Ag<sub>2</sub>GeTeS<sub>2</sub> (Imm2), P dopant on a S site by the study of a defect (r²SCAN+rVV10, along one configuration coordinate) => room-temperature spectral width of the acceptor emission 0.18 eV
Sc<sub>2</sub>Ti<sub>3</sub>C<sub>2</sub>N<sub>3</sub> (I4/mmm) by DFT (r2SCAN) => calculated electronic band gap 0.00 eV